Relaxed structures from a DFT study of W on Si's site paired with one Si vacancy in WSi2 (I4/mmm)

They can include metastable forms and reference structures, such as a clean host or a free molecule. Learned potentials proposed many of the starting structures, and made any amorphous part.

A periodic cell (Si198W101), relaxed in r2SCAN:
299
Lattice="0 0 15.6073 0 -16.057 0 16.057 0 0" pbc="T T T"
W 0.001 -12.845 0.009
W 6.427 -12.845 0
W 9.631 -12.845 0
W 6.425 -9.632 -0.001
W 9.633 -9.632 -0.001
W 0.001 -6.418 0
W 3.214 -6.42 -0.001
W 6.424 -6.422 0
W 9.634 -6.422 0
W 12.844 -6.42 -0.001
W 0.001 -3.215 0
W 3.214 -3.213 -0.001
W 6.424 -3.212 0
W 9.634 -3.212 0
W 12.844 -3.213 -0.001
W 6.425 -0.002 -0.001
W 9.633 -0.002 -0.001
Si 1.614 -14.458 1.278
Si 4.822 -14.455 1.29
Si 8.029 -14.451 1.291
Si 11.236 -14.455 1.29
Si 14.444 -14.458 1.278
Si 1.613 -11.232 1.278
Si 4.822 -11.235 1.29
Si 8.029 -11.239 1.291
Si 11.236 -11.235 1.29
Si 14.445 -11.232 1.278
Si 1.61 -8.024 1.29
Si 4.818 -8.027 1.291
Si 8.029 -8.028 1.291
Si 11.239 -8.027 1.291
Si 14.448 -8.024 1.29
Si 1.607 -4.817 1.291
Si 4.817 -4.817 1.291
Si 8.029 -4.817 1.291
Si 11.241 -4.817 1.291
Si 14.451 -4.817 1.291
Si 1.61 -1.61 1.29
Si 4.818 -1.606 1.291
Si 8.029 -1.605 1.291
Si 11.239 -1.606 1.291
Si 14.448 -1.61 1.29
Si 0 -16.051 2.599
Si 3.206 -16.051 2.607
Si 12.852 -16.051 2.607
Si 3.206 -12.845 2.599
Si 6.423 -12.845 2.61
Si 9.635 -12.845 2.61
Si 12.852 -12.845 2.599
Si 0 -9.639 2.599
Si 3.206 -9.64 2.607
Si 6.421 -9.634 2.614
Si 9.637 -9.634 2.614
Si 12.852 -9.64 2.607
Si 0.001 -6.423 2.61
Si 3.211 -6.425 2.614
Si 6.424 -6.421 2.613
Si 9.634 -6.421 2.613
Si 12.847 -6.425 2.613
Si 0.001 -3.211 2.61
Si 3.211 -3.209 2.614
Si 6.424 -3.212 2.613
Si 9.634 -3.212 2.613
Si 12.847 -3.209 2.613
Si 6.421 0.001 2.614
Si 9.637 0.001 2.614
W 0.002 -12.846 2.769
W 1.649 -14.494 3.896
W 8.029 -14.451 3.902
W 14.409 -14.494 3.896
W 4.82 -14.447 3.901
W 11.238 -14.447 3.901
W 1.649 -11.197 3.896
W 4.82 -11.243 3.901
W 8.029 -11.24 3.902
W 11.238 -11.243 3.901
W 14.409 -11.197 3.896
W 1.602 -8.025 3.901
W 4.82 -8.025 3.903
W 8.029 -8.029 3.902
W 11.238 -8.025 3.903
W 14.456 -8.025 3.901
W 1.606 -4.817 3.902
W 4.817 -4.817 3.902
W 8.029 -4.817 3.902
W 11.241 -4.817 3.902
W 14.452 -4.817 3.902
W 1.602 -1.608 3.901
W 4.82 -1.608 3.903
W 8.029 -1.605 3.902
W 11.238 -1.608 3.903
W 14.456 -1.608 3.901
Si 6.42 -16.053 5.194
Si 9.638 -16.053 5.194
Si 0.001 -16.022 5.206
Si 3.177 -12.845 5.205
Si 6.418 -12.845 5.194
Si 9.64 -12.845 5.194
Si 12.881 -12.845 5.205
Si 0 -9.669 5.205
Si 3.222 -9.624 5.208
Si 6.42 -9.637 5.194
Si 9.638 -9.637 5.194
Si 12.836 -9.624 5.208
Si 0.001 -6.428 5.194
Si 3.209 -6.426 5.194
Si 6.422 -6.424 5.192
Si 9.636 -6.424 5.192
Si 12.849 -6.426 5.194
Si 0.001 -3.206 5.194
Si 3.209 -3.208 5.194
Si 6.422 -3.209 5.192
Si 9.636 -3.21 5.192
Si 12.849 -3.208 5.194
Si 3.222 -0.01 5.208
Si 12.836 -0.009 5.208
Si 4.804 -14.443 6.513
Si 8.029 -14.448 6.513
Si 11.254 -14.443 6.513
Si 1.504 -14.349 6.485
Si 14.554 -14.349 6.485
Si 1.504 -11.342 6.485
Si 14.554 -11.342 6.485
Si 4.804 -11.247 6.513
Si 8.029 -11.242 6.513
Si 11.254 -11.247 6.513
Si 1.599 -8.042 6.513
Si 4.817 -8.029 6.515
Si 8.029 -8.03 6.513
Si 11.242 -8.029 6.515
Si 14.459 -8.042 6.513
Si 1.604 -4.817 6.513
Si 4.816 -4.817 6.513
Si 8.029 -4.817 6.513
Si 11.242 -4.817 6.513
Si 14.454 -4.817 6.513
Si 1.599 -1.592 6.513
Si 4.817 -1.604 6.515
Si 8.029 -1.604 6.513
Si 11.242 -1.604 6.515
Si 14.459 -1.592 6.513
W 3.209 -16.053 7.804
W 12.849 -16.053 7.804
W 3.224 -12.845 7.817
W 6.428 -12.845 7.804
W 9.63 -12.845 7.804
W 12.834 -12.845 7.817
W 0.001 -9.622 7.817
W 3.209 -9.637 7.804
W 6.424 -9.634 7.803
W 9.634 -9.634 7.803
W 12.849 -9.637 7.804
W 0.001 -6.418 7.804
W 3.212 -6.421 7.803
W 6.423 -6.423 7.803
W 9.635 -6.423 7.803
W 12.846 -6.422 7.803
W 0.001 -3.215 7.804
W 3.212 -3.212 7.803
W 6.423 -3.211 7.803
W 9.635 -3.211 7.803
W 12.846 -3.212 7.803
W 0.001 -0.011 7.817
W 6.424 0.001 7.803
W 9.634 0.001 7.803
W 0.001 -12.845 7.897
Si 1.61 -14.455 9.095
Si 14.448 -14.454 9.095
Si 4.815 -14.449 9.093
Si 8.029 -14.45 9.093
Si 11.243 -14.449 9.093
Si 1.61 -11.236 9.095
Si 4.815 -11.241 9.093
Si 8.029 -11.241 9.093
Si 11.243 -11.241 9.093
Si 14.448 -11.236 9.095
Si 1.604 -8.031 9.093
Si 4.81 -8.036 9.09
Si 8.029 -8.03 9.092
Si 11.248 -8.036 9.09
Si 14.454 -8.031 9.093
Si 1.605 -4.817 9.093
Si 4.816 -4.817 9.092
Si 8.029 -4.817 9.093
Si 11.242 -4.817 9.092
Si 14.453 -4.817 9.093
Si 1.604 -1.603 9.093
Si 4.81 -1.598 9.09
Si 8.029 -1.603 9.092
Si 11.248 -1.598 9.09
Si 14.454 -1.603 9.093
Si 0.001 -16.054 10.416
Si 0.001 -12.845 10.421
Si 3.21 -12.845 10.416
Si 6.422 -12.845 10.413
Si 9.636 -12.845 10.413
Si 12.848 -12.845 10.416
Si 0.001 -9.636 10.416
Si 3.211 -9.635 10.413
Si 6.423 -9.634 10.413
Si 9.635 -9.634 10.413
Si 12.847 -9.635 10.413
Si 0.001 -6.423 10.413
Si 3.212 -6.423 10.413
Si 6.422 -6.424 10.412
Si 9.636 -6.424 10.412
Si 12.846 -6.423 10.413
Si 0.001 -3.21 10.413
Si 3.212 -3.211 10.413
Si 6.422 -3.21 10.412
Si 9.636 -3.21 10.412
Si 12.846 -3.211 10.413
Si 3.211 0.002 10.413
Si 6.423 0.001 10.413
Si 9.635 0.001 10.413
Si 12.847 0.002 10.413
W 1.611 -14.455 11.712
W 4.822 -14.452 11.705
W 8.029 -14.452 11.705
W 11.236 -14.452 11.705
W 14.447 -14.455 11.712
W 1.611 -11.235 11.712
W 4.822 -11.238 11.705
W 8.029 -11.238 11.705
W 11.236 -11.238 11.705
W 14.447 -11.235 11.712
W 1.607 -8.024 11.705
W 4.819 -8.026 11.704
W 8.029 -8.027 11.704
W 11.239 -8.026 11.704
W 14.451 -8.024 11.705
W 1.607 -4.817 11.705
W 4.819 -4.817 11.704
W 8.029 -4.817 11.704
W 11.239 -4.817 11.704
W 14.451 -4.817 11.705
W 1.607 -1.61 11.705
W 4.819 -1.607 11.704
W 8.029 -1.606 11.704
W 11.239 -1.607 11.704
W 14.451 -1.61 11.705
Si 0 -12.845 12.99
Si 3.213 -12.845 12.993
Si 6.424 -12.845 12.995
Si 9.634 -12.845 12.995
Si 12.845 -12.845 12.993
Si 0.001 -9.632 12.993
Si 3.213 -9.633 12.993
Si 6.424 -9.633 12.994
Si 9.634 -9.633 12.995
Si 12.845 -9.633 12.993
Si 0.001 -6.422 12.995
Si 3.213 -6.422 12.994
Si 6.424 -6.422 12.994
Si 9.634 -6.422 12.994
Si 12.845 -6.422 12.994
Si 0.001 -3.212 12.995
Si 3.213 -3.212 12.994
Si 6.424 -3.211 12.994
Si 9.634 -3.211 12.994
Si 12.845 -3.212 12.995
Si 0.001 -0.001 12.993
Si 3.213 -0.001 12.993
Si 6.424 0 12.995
Si 9.634 0 12.995
Si 12.845 -0.001 12.993
Si 1.61 -14.454 14.312
Si 4.821 -14.452 14.314
Si 8.029 -14.452 14.316
Si 11.237 -14.452 14.314
Si 14.448 -14.455 14.313
Si 1.61 -11.236 14.313
Si 4.821 -11.239 14.314
Si 8.029 -11.239 14.316
Si 11.237 -11.239 14.314
Si 14.448 -11.236 14.313
Si 1.607 -8.025 14.314
Si 4.818 -8.027 14.314
Si 8.029 -8.027 14.316
Si 11.24 -8.027 14.314
Si 14.451 -8.025 14.314
Si 1.607 -4.817 14.316
Si 4.819 -4.817 14.316
Si 8.029 -4.817 14.316
Si 11.239 -4.817 14.316
Si 14.451 -4.817 14.316
Si 1.607 -1.609 14.314
Si 4.818 -1.606 14.314
Si 8.029 -1.607 14.316
Si 11.24 -1.606 14.314
Si 14.451 -1.609 14.314
W 3.225 -12.845 15.597
W 12.833 -12.845 15.597
W 0 -9.621 15.597
W 3.219 -9.626 15.599
W 12.838 -9.626 15.599
W 0 -0.013 15.597
W 3.219 -0.007 15.599
W 12.838 -0.007 15.599

A periodic cell (Si198W101), relaxed in r2SCAN:
299
Lattice="0 0 15.6073 0 -16.057 0 16.057 0 0" pbc="T T T"
W 0.008 -12.845 0.014
W 3.225 -12.845 0.001
W 9.635 -12.845 0
W 9.635 -9.632 -0.001
W 6.426 -6.42 -0.001
W 9.634 -6.422 0
W 12.843 -6.422 0
W 16.055 -6.418 0
W 6.426 -3.214 -0.001
W 9.634 -3.212 0
W 12.843 -3.212 0
W 16.055 -3.215 0
W 9.635 -0.002 -0.001
Si 1.658 -14.501 1.266
Si 8.022 -14.451 1.292
Si 11.232 -14.454 1.291
Si 14.434 -14.466 1.282
Si 4.814 -14.447 1.296
Si 1.658 -11.19 1.266
Si 4.814 -11.244 1.296
Si 8.023 -11.24 1.292
Si 11.232 -11.236 1.291
Si 14.435 -11.224 1.282
Si 1.611 -8.017 1.289
Si 4.823 -8.025 1.289
Si 8.025 -8.03 1.293
Si 11.236 -8.027 1.291
Si 14.448 -8.022 1.291
Si 1.608 -4.817 1.291
Si 4.82 -4.817 1.291
Si 8.028 -4.817 1.291
Si 11.237 -4.817 1.291
Si 14.451 -4.817 1.292
Si 1.611 -1.616 1.289
Si 4.823 -1.609 1.289
Si 8.025 -1.603 1.293
Si 11.235 -1.606 1.291
Si 14.448 -1.611 1.291
Si 0.011 -16.05 2.602
Si 9.626 -16.054 2.614
Si 6.406 -16.041 2.616
W 0.108 -12.845 2.627
Si 6.406 -12.845 2.609
Si 9.625 -12.845 2.612
Si 12.848 -12.845 2.604
Si 0.01 -9.64 2.602
Si 3.228 -9.62 2.605
Si 6.406 -9.649 2.616
Si 9.626 -9.636 2.614
Si 12.842 -9.63 2.613
Si 0.002 -6.422 2.613
Si 3.216 -6.422 2.612
Si 6.423 -6.424 2.613
Si 9.63 -6.422 2.613
Si 12.843 -6.422 2.613
Si 0.002 -3.212 2.613
Si 3.216 -3.212 2.612
Si 6.423 -3.21 2.613
Si 9.63 -3.211 2.613
Si 12.843 -3.212 2.613
Si 3.229 -0.013 2.605
Si 12.842 -0.004 2.613
Si 3.208 -12.845 2.731
W 1.578 -14.542 3.886
W 4.847 -14.5 3.865
W 11.242 -14.453 3.903
W 8.034 -14.446 3.903
W 14.439 -14.45 3.918
W 4.847 -11.191 3.865
W 8.034 -11.244 3.903
W 11.242 -11.237 3.903
W 14.439 -11.241 3.918
W 1.577 -11.148 3.885
W 1.611 -8.017 3.903
W 4.818 -8.013 3.903
W 8.028 -8.028 3.902
W 11.236 -8.026 3.902
W 14.449 -8.033 3.904
W 1.605 -4.817 3.901
W 4.82 -4.817 3.901
W 8.029 -4.817 3.902
W 11.239 -4.817 3.903
W 14.451 -4.817 3.903
W 1.611 -1.616 3.903
W 4.818 -1.62 3.903
W 8.028 -1.605 3.902
W 11.236 -1.607 3.902
W 14.449 -1.601 3.904
Si 9.625 -16.051 5.194
Si 3.242 -16.028 5.202
Si 6.412 -16.046 5.202
Si 0.051 -12.845 5.234
Si 6.354 -12.845 5.183
Si 9.624 -12.845 5.192
Si 12.838 -12.845 5.207
Si 3.242 -9.662 5.202
Si 0.007 -9.617 5.22
Si 6.412 -9.644 5.202
Si 9.625 -9.639 5.194
Si 12.83 -9.622 5.2
Si 0.005 -6.425 5.194
Si 3.214 -6.427 5.194
Si 6.42 -6.425 5.194
Si 9.629 -6.425 5.193
Si 12.845 -6.423 5.194
Si 0.005 -3.208 5.194
Si 3.214 -3.207 5.194
Si 6.42 -3.208 5.194
Si 9.629 -3.209 5.193
Si 12.845 -3.21 5.194
Si 0.007 -0.016 5.22
Si 12.83 -0.012 5.2
Si 14.463 -14.45 6.525
Si 1.725 -14.361 6.484
Si 8.007 -14.441 6.509
Si 11.234 -14.449 6.515
Si 4.705 -14.338 6.463
Si 4.705 -11.353 6.463
Si 1.725 -11.329 6.484
Si 8.007 -11.249 6.509
Si 11.234 -11.241 6.515
Si 14.463 -11.24 6.525
Si 1.616 -8.039 6.515
Si 4.815 -8.04 6.513
Si 8.023 -8.033 6.512
Si 11.234 -8.027 6.515
Si 14.453 -8.027 6.518
Si 1.609 -4.817 6.513
Si 4.817 -4.817 6.513
Si 8.026 -4.817 6.513
Si 11.237 -4.817 6.513
Si 14.453 -4.817 6.514
Si 1.616 -1.594 6.515
Si 4.815 -1.594 6.513
Si 8.023 -1.601 6.512
Si 11.234 -1.606 6.515
Si 14.453 -1.607 6.518
W 0.001 -16.055 7.809
W 6.429 -12.845 7.81
W 9.637 -12.845 7.805
W 12.844 -12.845 7.809
W 16.053 -12.845 7.807
W 0.001 -9.635 7.809
W 3.214 -9.619 7.816
W 6.421 -9.635 7.803
W 9.633 -9.634 7.804
W 12.844 -9.634 7.806
W 0 -6.421 7.805
W 3.213 -6.417 7.805
W 6.424 -6.421 7.804
W 9.633 -6.423 7.804
W 12.844 -6.422 7.804
W 0 -3.212 7.805
W 3.213 -3.217 7.805
W 6.424 -3.213 7.804
W 9.633 -3.211 7.804
W 12.844 -3.211 7.804
W 3.214 -0.015 7.816
W 6.421 0.001 7.803
W 9.633 0.001 7.804
W 12.844 0 7.806
W 3.209 -12.845 7.891
Si 1.604 -14.458 9.094
Si 4.824 -14.458 9.087
Si 11.236 -14.45 9.094
Si 8.022 -14.448 9.09
Si 14.456 -14.449 9.097
Si 1.604 -11.232 9.094
Si 4.824 -11.233 9.087
Si 8.022 -11.242 9.09
Si 11.236 -11.24 9.094
Si 14.456 -11.242 9.097
Si 1.611 -8.029 9.093
Si 4.818 -8.029 9.093
Si 8.019 -8.037 9.09
Si 11.237 -8.029 9.093
Si 14.458 -8.034 9.092
Si 1.609 -4.817 9.094
Si 4.817 -4.817 9.093
Si 8.026 -4.817 9.093
Si 11.238 -4.817 9.093
Si 14.453 -4.817 9.093
Si 1.611 -1.605 9.093
Si 4.818 -1.604 9.093
Si 8.019 -1.597 9.09
Si 11.237 -1.604 9.093
Si 14.458 -1.6 9.092
Si 3.214 -16.054 10.414
Si 6.422 -16.055 10.412
Si 0.007 -12.845 10.415
Si 3.217 -12.845 10.42
Si 6.418 -12.845 10.412
Si 9.631 -12.845 10.413
Si 12.843 -12.845 10.415
Si 0.003 -9.632 10.415
Si 3.214 -9.637 10.414
Si 6.422 -9.635 10.412
Si 9.631 -9.635 10.412
Si 12.845 -9.634 10.414
Si 0.001 -6.422 10.413
Si 3.213 -6.422 10.413
Si 6.424 -6.423 10.412
Si 9.631 -6.424 10.412
Si 12.846 -6.423 10.412
Si 0.001 -3.211 10.413
Si 3.213 -3.211 10.413
Si 6.424 -3.211 10.412
Si 9.631 -3.209 10.412
Si 12.846 -3.21 10.412
Si 0.003 -0.002 10.415
Si 9.631 0.001 10.412
Si 12.845 0 10.414
W 1.603 -14.455 11.712
W 4.822 -14.455 11.71
W 8.032 -14.453 11.705
W 11.239 -14.451 11.705
W 14.449 -14.452 11.707
W 1.603 -11.236 11.712
W 4.822 -11.236 11.71
W 8.032 -11.238 11.705
W 11.239 -11.239 11.705
W 14.449 -11.239 11.707
W 1.605 -8.022 11.705
W 4.821 -8.023 11.705
W 8.03 -8.026 11.705
W 11.239 -8.027 11.704
W 14.45 -8.025 11.704
W 1.606 -4.817 11.705
W 4.82 -4.817 11.705
W 8.03 -4.817 11.704
W 11.239 -4.817 11.704
W 14.449 -4.817 11.704
W 1.605 -1.611 11.705
W 4.821 -1.611 11.705
W 8.03 -1.607 11.705
W 11.239 -1.606 11.704
W 14.45 -1.608 11.704
Si 0.001 -12.845 12.984
Si 3.216 -12.845 12.997
Si 6.425 -12.845 12.995
Si 9.632 -12.845 12.995
Si 12.844 -12.845 12.993
Si 0.001 -9.631 12.992
Si 3.216 -9.629 12.991
Si 6.424 -9.633 12.995
Si 9.632 -9.633 12.995
Si 12.844 -9.632 12.992
Si 0.001 -6.421 12.994
Si 3.214 -6.421 12.994
Si 6.425 -6.421 12.994
Si 9.633 -6.422 12.994
Si 12.843 -6.421 12.994
Si 0.001 -3.213 12.994
Si 3.214 -3.213 12.994
Si 6.425 -3.212 12.994
Si 9.633 -3.211 12.994
Si 12.843 -3.212 12.994
Si 0.001 -0.003 12.992
Si 3.216 -0.004 12.991
Si 6.424 -0.001 12.995
Si 9.632 0 12.995
Si 12.844 -0.001 12.993
Si 1.618 -14.459 14.309
Si 4.824 -14.451 14.317
Si 8.027 -14.451 14.316
Si 11.234 -14.452 14.314
Si 14.444 -14.46 14.31
Si 1.618 -11.231 14.309
Si 4.824 -11.239 14.317
Si 8.027 -11.239 14.316
Si 11.234 -11.239 14.314
Si 14.444 -11.23 14.31
Si 1.607 -8.022 14.312
Si 4.824 -8.023 14.312
Si 8.028 -8.028 14.316
Si 11.237 -8.026 14.315
Si 14.45 -8.022 14.313
Si 1.607 -4.817 14.315
Si 4.82 -4.817 14.315
Si 8.03 -4.817 14.316
Si 11.237 -4.817 14.316
Si 14.45 -4.817 14.316
Si 1.607 -1.612 14.312
Si 4.824 -1.611 14.312
Si 8.028 -1.605 14.316
Si 11.237 -1.607 14.315
Si 14.45 -1.611 14.313
W 6.43 -12.845 15.599
W 12.834 -12.845 15.598
W 3.217 -9.619 15.592
W 6.428 -9.627 15.602
W 12.843 -9.631 15.605
W 16.051 -9.614 15.593
W 3.214 -6.418 15.604
W 3.214 -3.215 15.604
W 3.217 -0.014 15.592
W 6.428 -0.007 15.602
W 12.843 -0.003 15.605
W 16.051 -0.019 15.593

A periodic cell (Si198W101), relaxed in r2SCAN:
299
Lattice="0 0 15.6073 0 -16.057 0 16.057 0 0" pbc="T T T"
W 6.43 -12.844 0
W 9.634 -12.845 0.001
W 16.055 -12.842 0.004
W 6.425 -9.632 0
W 9.634 -9.632 0
W 0 -6.421 0.001
W 3.214 -6.423 -0.001
W 6.424 -6.422 0
W 9.634 -6.421 0.001
W 12.844 -6.422 0
W 0 -3.217 0
W 3.215 -3.216 -0.001
W 6.425 -3.213 -0.001
W 9.634 -3.212 0
W 12.844 -3.213 0
W 6.428 -0.003 -0.001
W 9.635 -0.002 -0.001
Si 1.626 -14.47 1.267
Si 4.822 -14.457 1.287
Si 8.028 -14.453 1.291
Si 11.235 -14.457 1.289
Si 14.435 -14.49 1.266
Si 1.646 -11.222 1.266
Si 4.826 -11.239 1.289
Si 8.028 -11.24 1.291
Si 11.232 -11.236 1.289
Si 14.407 -11.194 1.254
Si 1.613 -8.023 1.289
Si 4.821 -8.026 1.29
Si 8.027 -8.028 1.292
Si 11.236 -8.024 1.29
Si 14.448 -8.02 1.289
Si 1.609 -4.816 1.291
Si 4.818 -4.816 1.291
Si 8.026 -4.814 1.291
Si 11.24 -4.815 1.292
Si 14.453 -4.816 1.291
Si 1.612 -1.609 1.287
Si 4.82 -1.608 1.289
Si 8.028 -1.606 1.291
Si 11.238 -1.609 1.29
Si 14.451 -1.613 1.289
Si 3.221 -12.851 2.603
Si 6.423 -12.85 2.613
Si 12.855 -12.853 2.602
Si 9.633 -12.848 2.611
W 16.005 -12.791 2.628
Si 0.008 -9.642 2.602
Si 3.222 -9.63 2.612
Si 6.418 -9.64 2.616
Si 9.632 -9.634 2.614
Si 12.839 -9.627 2.612
Si 0.003 -6.421 2.611
Si 3.213 -6.421 2.613
Si 6.423 -6.42 2.613
Si 9.631 -6.418 2.612
Si 12.846 -6.42 2.614
Si 0.005 -3.211 2.613
Si 3.212 -3.209 2.614
Si 6.417 -3.205 2.615
Si 9.632 -3.211 2.613
Si 12.852 -3.206 2.616
Si 0.005 -0.008 2.603
Si 3.225 -0.013 2.608
Si 6.421 0 2.614
Si 9.634 -0.001 2.613
Si 12.842 -0.009 2.612
W 1.61 -14.454 3.824
W 4.824 -14.452 3.894
W 8.036 -14.451 3.9
W 11.249 -14.454 3.901
W 14.443 -14.457 3.917
W 1.613 -11.23 3.918
W 4.809 -11.242 3.902
W 8.03 -11.241 3.901
W 11.248 -11.239 3.9
W 14.43 -11.218 3.934
W 1.609 -8.037 3.901
W 4.821 -8.025 3.901
W 8.028 -8.028 3.901
W 11.236 -8.024 3.902
W 14.452 -8.036 3.9
W 1.607 -4.823 3.9
W 4.818 -4.817 3.901
W 8.028 -4.816 3.901
W 11.241 -4.816 3.901
W 14.453 -4.818 3.901
W 1.607 -1.611 3.894
W 4.816 -1.604 3.901
W 8.03 -1.605 3.901
W 11.238 -1.609 3.901
W 14.454 -1.597 3.902
Si 3.138 -15.983 5.24
Si 6.407 -16.049 5.196
Si 6.407 -12.855 5.196
Si 12.844 -12.855 5.218
Si 9.635 -12.848 5.193
Si 0.01 -9.632 5.219
Si 3.23 -9.629 5.207
Si 6.421 -9.637 5.194
Si 9.632 -9.635 5.194
Si 12.82 -9.608 5.207
Si 0.004 -6.423 5.193
Si 3.212 -6.421 5.194
Si 6.422 -6.42 5.193
Si 9.632 -6.42 5.193
Si 12.847 -6.42 5.194
Si 0.011 -3.195 5.196
Si 3.204 -3.195 5.196
Si 6.419 -3.207 5.193
Si 9.633 -3.209 5.192
Si 12.85 -3.208 5.194
Si 9.633 0 5.194
Si 12.842 -0.018 5.207
Si 0.101 -15.98 5.258
Si 0.149 -12.993 5.301
Si 3.136 -12.945 5.258
Si 4.756 -14.452 6.523
Si 8.021 -14.451 6.513
Si 11.244 -14.452 6.518
Si 14.506 -14.457 6.542
Si 1.613 -11.294 6.542
Si 4.811 -11.25 6.509
Si 8.024 -11.246 6.513
Si 11.242 -11.245 6.518
Si 14.459 -11.247 6.526
Si 1.608 -8.032 6.518
Si 4.818 -8.028 6.516
Si 8.025 -8.029 6.513
Si 11.236 -8.024 6.517
Si 14.458 -8.03 6.518
Si 1.607 -4.809 6.513
Si 4.813 -4.811 6.512
Si 8.025 -4.813 6.513
Si 11.242 -4.813 6.513
Si 14.458 -4.812 6.513
Si 4.811 -1.598 6.506
Si 8.023 -1.601 6.512
Si 11.24 -1.605 6.516
Si 14.463 -1.599 6.509
Si 1.608 -1.544 6.523
W 6.433 -16.053 7.801
W 12.835 -16.055 7.805
W 12.835 -12.851 7.81
W 3.257 -12.8 7.843
W 6.433 -12.85 7.802
W 9.634 -12.845 7.803
W 16.014 -12.801 7.843
W 0.007 -9.623 7.81
W 3.211 -9.622 7.805
W 6.425 -9.633 7.802
W 9.634 -9.633 7.803
W 12.844 -9.632 7.806
W 0 -6.422 7.803
W 3.213 -6.421 7.803
W 6.423 -6.421 7.803
W 9.633 -6.421 7.803
W 12.846 -6.421 7.803
W 0.005 -3.221 7.802
W 3.208 -3.221 7.801
W 6.423 -3.211 7.802
W 9.633 -3.211 7.803
W 12.845 -3.212 7.802
W 3.254 -0.041 7.835
W 9.633 -0.001 7.803
W 16.012 -0.045 7.843
Si 1.609 -14.454 8.94
Si 4.81 -14.452 9.096
Si 8.025 -14.452 9.093
Si 11.24 -14.454 9.096
Si 14.462 -14.454 9.104
Si 4.804 -11.255 9.093
Si 14.468 -11.255 9.098
Si 1.609 -11.25 9.104
Si 8.024 -11.243 9.092
Si 11.241 -11.241 9.094
Si 1.609 -8.028 9.096
Si 4.817 -8.031 9.093
Si 8.027 -8.028 9.092
Si 11.239 -8.027 9.094
Si 14.454 -8.029 9.094
Si 1.607 -4.812 9.093
Si 4.815 -4.811 9.091
Si 8.027 -4.814 9.093
Si 11.241 -4.815 9.092
Si 14.455 -4.811 9.092
Si 1.608 -1.597 9.096
Si 4.8 -1.587 9.089
Si 8.023 -1.602 9.091
Si 11.243 -1.604 9.093
Si 14.468 -1.592 9.093
Si 0.015 -16.047 10.405
Si 3.2 -16.044 10.402
Si 0.015 -12.86 10.407
Si 3.203 -12.86 10.405
Si 6.42 -12.847 10.412
Si 9.633 -12.847 10.413
Si 12.846 -12.847 10.415
Si 0.002 -9.634 10.415
Si 3.213 -9.636 10.413
Si 6.421 -9.636 10.411
Si 9.633 -9.635 10.412
Si 12.847 -9.635 10.412
Si 0.002 -6.421 10.413
Si 3.213 -6.421 10.412
Si 6.422 -6.421 10.412
Si 9.633 -6.421 10.413
Si 12.847 -6.42 10.412
Si 0.002 -3.208 10.412
Si 3.213 -3.207 10.411
Si 6.42 -3.207 10.41
Si 9.633 -3.21 10.412
Si 12.848 -3.209 10.411
Si 6.42 0 10.411
Si 9.633 -0.001 10.412
Si 12.849 -0.001 10.413
W 1.607 -14.452 11.691
W 4.827 -14.452 11.712
W 8.031 -14.452 11.706
W 11.236 -14.452 11.706
W 14.445 -14.452 11.714
W 1.607 -11.232 11.714
W 4.825 -11.235 11.707
W 8.031 -11.238 11.705
W 11.237 -11.238 11.704
W 14.447 -11.234 11.709
W 1.607 -8.024 11.706
W 4.821 -8.025 11.705
W 8.029 -8.027 11.705
W 11.238 -8.026 11.704
W 14.45 -8.024 11.704
W 1.608 -4.819 11.706
W 4.82 -4.818 11.705
W 8.029 -4.816 11.704
W 11.239 -4.817 11.705
W 14.45 -4.818 11.705
W 1.607 -1.615 11.712
W 4.824 -1.611 11.707
W 8.03 -1.607 11.705
W 11.238 -1.608 11.705
W 14.447 -1.613 11.707
Si 0.003 -12.847 12.975
Si 3.216 -12.846 12.984
Si 6.424 -12.847 12.993
Si 9.633 -12.846 12.994
Si 12.845 -12.847 12.991
Si 0.002 -9.632 12.991
Si 3.215 -9.633 12.991
Si 6.423 -9.634 12.994
Si 9.632 -9.633 12.994
Si 12.844 -9.632 12.99
Si 0.001 -6.42 12.994
Si 3.214 -6.42 12.994
Si 6.424 -6.421 12.994
Si 9.632 -6.42 12.993
Si 12.845 -6.42 12.993
Si 0.002 -3.211 12.993
Si 3.213 -3.211 12.993
Si 6.422 -3.21 12.994
Si 9.633 -3.212 12.994
Si 12.847 -3.211 12.994
Si 0.002 -0.004 12.984
Si 3.215 -0.003 12.984
Si 6.423 -0.001 12.993
Si 9.633 -0.002 12.994
Si 12.845 -0.003 12.991
Si 1.617 -14.462 14.299
Si 4.824 -14.454 14.31
Si 8.029 -14.453 14.315
Si 11.235 -14.453 14.312
Si 14.444 -14.461 14.304
Si 1.616 -11.232 14.304
Si 4.824 -11.24 14.31
Si 8.029 -11.239 14.315
Si 11.234 -11.239 14.311
Si 14.444 -11.232 14.302
Si 1.608 -8.023 14.312
Si 4.822 -8.025 14.313
Si 8.028 -8.026 14.316
Si 11.235 -8.022 14.312
Si 14.452 -8.022 14.311
Si 1.608 -4.816 14.315
Si 4.819 -4.816 14.315
Si 8.028 -4.816 14.316
Si 11.239 -4.816 14.316
Si 14.451 -4.816 14.315
Si 1.609 -1.612 14.31
Si 4.82 -1.607 14.312
Si 8.028 -1.607 14.315
Si 11.237 -1.609 14.313
Si 14.452 -1.612 14.31
W 3.229 -12.843 15.589
W 12.832 -12.846 15.597
W 0.001 -9.62 15.597
W 3.218 -9.628 15.603
W 12.838 -9.626 15.601
W -0.002 -0.017 15.589
W 3.219 -0.006 15.594
W 12.84 -0.006 15.603
